Simulation summary

Calculations on an unsupported 6-cation-layer (100) slab cleaved from ferroelectric o-Hf0.5Zr0.5O2 (Pca21) (polar axis: c, ordering: alternate Hf/Zr planes, surface substitution: O → 2 F, count on each face: 1 per 26 Å² cell) with one-shot HSE06 on r2SCAN+rVV10 orbitals and geometries (remark: not checked against measurements; the k-mesh can miss a band edge) yield a χ (bulk CBM, P⁺ surface) of 3.16 eV and an electron affinity χ of the negatively poled surface, referenced to the bulk conduction band minimum of 3.36 eV.
Calculations on the aqueous oxidation of the Si-P bond of SiH2(OH)-PH2 (a cluster model of phosphorus-doped silicon) by HO2⁻ (multistep oxidation in 1 M etchant with 3 extra explicit solvent waters) with LC-ωPBE-D3(BJ)/SMD//B3LYP-D4 (remark: this method missed its lab check) yield a G(reactant complex) − G(separated reactants) at 25 °C of -14.9 kJ mol⁻¹, a free energy of the Si–O bond-forming transition state TS1 relative to the isolated reactants at 25 °C of 25.4 kJ mol⁻¹, a ΔGIM relative to the sum of the isolated reactants (adduct intermediate, T = 25 °C) of 4.1 kJ mol⁻¹, a TS2 free energy at 25 °C referenced to infinitely separated reactants (P-O bond making, Si-P and O-O bond breaking, H transfer) of 59.6 kJ mol⁻¹ and a Gibbs free energy of the product complex relative to the separated reactants at 25 °C of -407.6 kJ mol⁻¹.
With rev-vdW-DF2, we obtain for O substituting for one Ti atom at a depth of 1.3 Å in Al-terminated Al3Ti(110) (O moves off-site on relaxation) (remark: metastable, as the impurity lies lower away from the site) a h_O above the clean-surface top atomic plane of -0.06 angstrom, a distance of O from the ideal lattice position of 1.83 angstrom, a d_min(O–Al) of 1.85 angstrom, a QTAIM charge of O of -1.75 e and a maximal displacement magnitude among host atoms of 0.44 angstrom.
Calculations on gaseous RhF⁺ (quartet, cation of: rhodium monofluoride) with ωB97X-D3(BJ) yield a zero point energy (ZPE) of 0.043 eV and a harmonic vibrational frequency of 690 1/cm.